Computed values

F at an interstitial site in amorphous In-Ga oxide (In:Ga = 3:1 at. ratio), at a site where it rests at charge -1 as a fluoride ion, with F bonded to In at 2.20 Å, In at 2.25 Å, Fermi level at the conduction band minimum, against ½F2
functional: HISS
remark: a learned potential made the glass; not checked against measurements; one site in one model
formation energy (charge -1): -3.63 eV

IGZO (P2/m, monoclinic), tungsten replacing indium next to a missing indium atom, Ga and Zn ordered in rows, charge +1, spin 1/2, on the In site with 6 O at a mean 2.19 Å and the In site with 6 O at a mean 2.19 Å, about C1 symmetry, nucleus: In with 6 O at 2.14 to 2.22 Å, 5.06 Å from the atom with the most spin
functional: r²SCAN on HSE06 geometries
remark: the isotropic part lacks core polarization
isotropic ¹¹⁵In hyperfine coupling a: -6.20 MHz
axial ¹¹⁵In hyperfine coupling b (A∥ = a + 2b): 0.30 MHz

Pca2₁ ZrO₂ with 12.5% Sn on the cation sites, stress-free, one quasi-random Zr28Sn4O64 cell, uniform polarization reversal with the polar and spacer layers swapping roles
functional: r²SCAN
remark: not checked against measurements
energy of the reversed state relative to the start, with the dopants left in place: -0.6 meV per formula unit
spontaneous polarization (half the charge switched along c): 42.9 μC/cm²

first transition state in the aqueous cleavage of the Si-O bond of Si(CH3)-O at a corner of the cage Si4O6, whose other corners bear H (a cluster model of a low-k organosilicate) by OH⁻, 3 further explicit waters, etchant at 1 mol/L, associative path; at this point: Si-O forms
functional: B3LYP-D4/C-PCM
Si-O distance (bond to the leaving group): 1.696 Å
magnitude of the imaginary frequency: 110 cm-1
Si-O distance (forming bond): 2.862 Å
angle between the forming bond and the bond to the leaving group: 174 degrees

amorphous Al2O3 with 7.2 OH per nm², reaction SiMe2(C2H4CF3)(NMe2) → SiMe2(C2H4CF3)* + NMe2* (SiMe2(C2H4CF3)(NMe2) = (dimethylamino)dimethyl(3,3,3-trifluoropropyl)silane), 1.11 nm² cell, gas at 10 Pa
functional: transition-state theory on r²SCAN+rVV10
remark: this method missed its lab check on sticking probabilities; crowded by its periodic images; one patch of a glass that a learned potential made; other bonds change too; the slab has a lower form; with estimated vibrations
log10 of the prefactor of the reaction from the adsorbed state in s⁻¹ (250 °C): 11.5
log10 of the rate constant of the reaction from the adsorbed state in s⁻¹ (250 °C): -3.4

amorphous In-Ga-Zn-O (In:Ga:Zn = 3:1:1), O atom (of a hydroxyl; neighbours Ga at 2.04 Å (which has 5 O), In at 2.28 Å (5 O), In at 2.34 Å (6 O); H at 0.979 Å; 0.98 Å from the defect) at interstitial H (charge +1; as a hydroxyl; nearest metals Ga at 2.5 Å, Zn at 2.6 Å, In at 2.7 Å, In at 2.9 Å and In at 3.1 Å), 1 eV broadening, energy scale calibrated to ZnO's measured peak
functional: r²SCAN with half a core hole
remark: not checked against measurements; a learned potential made the glass
peak cross-section of the O K-edge absorption (1st of 2 peaks): 1.03 Mb
peak cross-section of the O K-edge absorption (2nd of 2 peaks): 1.22 Mb

Zr(NMe2)4 adsorbed on fluorinated wurtzite ZnO(10-10), with 11.9 F per nm², coverage 0.50 per nm², intact
functional: ωB97M-V//r²SCAN+rVV10
remark: not checked against measurements; the surface is metastable, as it has a lower form; a bond of the surface opens
adsorption energy (negative if bound): -2.99 eV

polar orthorhombic (Pca21) ZrO2 with Sb on 18.8% of the cation sites and compensating vacancies on 4.69% of the O sites, stress-free, one quasi-random Zr26Sb6O61 cell
functional: r²SCAN+rVV10
effective coordination number of Sb: 4.3
mean bond length of Sb: 2.117 Å
effective coordination number of Zr: 6.4
mean bond length of Zr: 2.136 Å
effective coordination number of O: 3.2
mean bond length of O: 2.135 Å

hydroxylated monoclinic ZrO2(-111), with 4.5 bridging OH per nm², inhibitor layer of trimethoxy(propyl)silane (bound by Si(nPr)(OMe)3 + H* → SiC5H13O2* + CH4O), 1.33 nm² cell, 0.8 molecules per nm²
functional: r²SCAN+rVV10
remark: sensitive to the site
highest occupied level of the slab (relative to vacuum): -6.15 eV
lowest unoccupied level of the slab (relative to vacuum): -1.96 eV

amorphous WO3 with 4.1 OH per nm² (a model of tungsten's native oxide), reaction O-[C3H9Si]* + Ru(EtCp)2 → O-Ru(EtCp)* + [C3H9Si]EtCp (Ru(EtCp)2 = bis(ethylcyclopentadienyl)ruthenium) at a full inhibitor layer of (dimethylamino)trimethylsilane (bound by SiMe3(NMe2) + H* → SiC3H9* + C2H7N; 2.7 per nm²), less one molecule per cell,, 1.46 nm² cell
functional: HSE06-D3(BJ)//r²SCAN+rVV10
remark: not checked against measurements; from a constrained structure, not a true saddle; one patch of a glass that a learned potential made
transition-state energy (relative to the separated reactants): 4.92 eV
activation barrier (from the adsorbed state): 5.94 eV

the gas-phase addition WO2Cl2 + SiH4 → WH(O)(SiH3O)Cl2
functional: CCSD(T)//ωB97X-D3(BJ)
remark: not checked against measurements
reaction enthalpy at 298 K: -44.1 kJ/mol

CoCl₂(10-14), top Co atom (originally bonded to 5 Cl) carrying 2 py (py = pyridine), 1.49 nm² cell
functional: r²SCAN+rVV10
Bader charge of the Co atom: 1.24 e
total Bader charge of the ligands: 0.23 e
outward displacement of the Co atom: 1.57 Å
length of the Co atom's shortest bond to the surface: 2.23 Å
number of the Co atom's remaining bonds to the surface: 2

lead adatom on freestanding polycrystalline-type graphene with a 21.8° tilt grain boundary of pentagon-heptagon (5-7) dislocations, at the transition state for passing through
functional: r²SCAN+rVV10
distance from the sheet's mid-plane: 0.79 Å
Bader charge of Pb: 1.29 e
Hirshfeld moment of Pb: 0.00 μB
net spin moment: 0 μB
shortest Pb-C distance: 2.08 Å
deformation energy of the sheet: 12.19 eV

clean RuAl(110) surface, surface Ru atom (bonded to 6 Al and 4 Ru, and to Ti of the adsorbate; 0.2 Å below the adsorbate-free surface's top heavy atom) beside intact adsorbed TiCl4, coverage 1.00 per nm²
functional: PBEsol ΔSCF on r²SCAN+rVV10 geometries
remark: its lab check passed, but had no case like this; partly dissociated, with a bond stretched by over 18%; at best metastable, as a reacted form is lower
core-level Ru 3d5/2 binding-energy shift (relative to the substrate's own line): 0.42 eV

amorphous SiO₂ with 4.1×10¹⁴ OH/cm², reaction O-[C5H13O2Si]* + Hf(NEtMe)4 → O-Hf(NEtMe)3* + [C5H13O2Si]NEtMe (Hf(NEtMe)4 = tetrakis(ethylmethylamido)hafnium) at a full inhibitor layer of trimethoxy(propyl)silane (bound by Si(nPr)(OMe)3 + H* → SiC5H13O2* + CH4O; 2.8 per nm²), less one molecule per cell,, 1.45 nm² cell, gas at 10 Pa
functional: transition-state theory on rev-vdW-DF2//r²SCAN+rVV10
remark: not checked against measurements; crowded by its periodic images; one patch of a glass that a learned potential made; the slab has a lower form; with estimated vibrations
log10 of the net rate per site in s⁻¹, ignoring competing reactions (150 °C): -25.7
log10 of the net rate per site in s⁻¹, ignoring competing reactions (250 °C): -22.3
log10 of the net rate per site in s⁻¹, ignoring competing reactions (350 °C): -20.0

gaseous Co(CO)2(NO)(N2), name: dicarbonyl(dinitrogen)(nitrosyl)cobalt
functional: ωB97X-D3(BJ)
Co-C distance (center to ligand): 1.848 Å
shortest Co-N distance (center to ligand): 1.702 Å
longest Co-N distance (center to ligand): 1.996 Å
C-Co-C angle: 103 degrees
smallest C-Co-N angle: 101 degrees
largest C-Co-N angle: 117 degrees

adsorbed AlClI₂ on Al/Co-terminated CoAl(110)
functional: r²SCAN+rVV10//rev-vdW-DF2
remark: the same calculation in rev-vdW-DF2 missed its lab check; an adsorbate has partly split; some starts fell apart, so it may be short-lived; the slab's lower magnetic state isn't used
adsorption energy (negative if bound): -3.88 eV
formation energy (against Al(s), HCl(g), HI(g) and H2(g)): -6.80 eV

amorphous TiO₂ surface of 4.1 OH/nm² carrying the O-MoO₂Cl* product of the MoO₂Cl₂ step O-H* + MoO₂Cl₂ → O-MoO₂Cl* + HCl, reaction MoO2Cl* + H2 → MoHOCl(OH)*, 1.46 nm² cell
functional: r²SCAN+rVV10
remark: one patch of a glass that a learned potential made; the precursor's own reaction is doubtful
length of the new H-O bond in the product: 0.97 Å
length of the new Mo-H bond in the product: 1.66 Å

molecular N₂ interstitial defect in amorphous InGaO (In/Ga = 2/1), at a site beside a void where it rests at charge 0 as an N2 molecule, with N bonded to no metal, and N bonded to In at 2.48 Å, Fermi level at the conduction band minimum, against N2 gas
functional: r²SCAN
remark: a learned potential made the glass; not checked against measurements; without dispersion; one site in one model
formation energy (charge 0): 2.33 eV

h-boron nitride (P6₃/mmc, hexagonal), tantalum replacing boron
functional: HSE06
highest stable charge: 2 e
lowest stable charge: -2 e

amorphous-phase Ga₂O₃, Ga atom (bonded to 4 O and 1 H; to 5 O without the defect; 1.93 Å from the defect) at an O vacancy holding one H (charge -1; as H on metal; the missing O was bonded to 3 Ga; nearest metals Ga at 1.3 Å, Ga at 1.6 Å, Ga at 2.6 Å, Ga at 3.5 Å and Ga at 3.5 Å)
functional: r²SCAN
remark: such values missed their lab check; a learned potential made the glass; metals trap two of the electrons, and in HSE06 such forms are almost never as stable as charge +1
quadrupole coupling C_Q of ⁷¹Ga: -20.3 MHz
field-gradient asymmetry η: 0.37

elementary step *Al(N(CH₃)₂)F → *Al(N(CH₃)₂) + *F on the Al termination of Al₃Ta(110)
functional: rev-vdW-DF2
remark: this method puts whole depositions too far uphill
reaction energy (each species adsorbed separately): 0.79 eV

elementary step CHCHCHCC* + * → CCHCHCC* + H* on Mo(111)
functional: optB88-vdW//rev-vdW-DF2
remark: not checked against measurements
reaction energy (each species adsorbed separately): 0.03 eV

gaseous ZrOF⁻, singlet, anion of: fluorooxozirconium
functional: r²SCAN-D4//ωB97X-D3(BJ)
electronic energy of the triplet relative to the singlet: 0.29 eV

an extra N atom in amorphous TiSi, mean over cells, without zero-point energy
functional: RPBE on rescaled r²SCAN geometries
remark: not checked against measurements; a site's energy may be too low, if the glass itself settled; a learned potential made the glass
solution energy at the most stable site (per atom, from N2 gas): -1.59 eV

polar orthorhombic (Pca21) ZrO2 with Gd on 6.25% of the cation sites and compensating vacancies on 1.56% of the O sites, (001) film at -1% biaxial strain, one quasi-random Zr30Gd2O63 cell, uniform polarization reversal with oxygen crossing the cation planes, through Pbcm
functional: r²SCAN
remark: not checked against measurements
switching barrier: 154.8 meV per formula unit
energy of the reversed state relative to the start, with the dopants left in place: 16.5 meV per formula unit
spontaneous polarization (half the charge switched along c): 68.4 μC/cm²

acetylacetone (enol) adsorbed on Si(110), with one H on each top Si atom, coverage 0.80 per nm², reacted: C5H9O2 (with H from the surface, on Si), 1 C-H bond opened and 1 C-H bond formed
functional: ωB97M-V//r²SCAN+rVV10
remark: not checked against measurements; other products may be lower
reactive adsorption energy from the gas (negative if exothermic): -1.30 eV

polar orthorhombic (Pca21) HfO2 with Si on 6.25% of the cation sites and uncompensated vacancies on 3.12% of the O sites, stress-free, one quasi-random Hf30Si2O62 cell
functional: r²SCAN+rVV10
remark: not checked against measurements
Hill bulk modulus: 214 GPa
Hill shear modulus: 104 GPa

gaseous Hf(NMe2)(OMe), name: (dimethylamido)(methoxo)hafnium
functional: CCSD(T)//ωB97X-D3(BJ)
remark: not checked against measurements; more diffuse functions might bind the anion more
adiabatic electron affinity: 0.05 eV
anion vertical detachment energy: 0.19 eV

amorphous-phase In₂O₃, O atom (bonded to 3 In; 2.59 Å from the defect) at interstitial H (charge -1; as a hydroxyl; nearest metals In at 2.6 Å, In at 2.7 Å, In at 2.7 Å, In at 2.8 Å and In at 2.9 Å)
functional: r²SCAN
remark: such values missed their lab check; a learned potential made the glass; it may ionize in a larger cell; metals trap two of the electrons, and in HSE06 such forms are almost never as stable as charge +1
quadrupole coupling C_Q of ¹⁷O: 4.83 MHz
field-gradient asymmetry η: 0.25

W (Im-3m), In on W's site
functional: r²SCAN
relaxation volume (216-site supercell): 3.5 Å³
distance from the defect atom to the nearest W atom: 2.81 Å
Bader charge of the In defect atom: 0.11 e

polar orthorhombic (Pca21) HfO₂ with Sc on 6.25% of the cation sites and compensating vacancies on 1.56% of the O sites, (001) film at +3% biaxial strain, one quasi-random Hf30Sc2O63 cell
functional: r²SCAN+rVV10
volume per cation site: 34.60 Å³
mean polar displacement of the anions from their fluorite sites: 0.236 Å
mean in-plane stress (positive if tensile): 11.7 GPa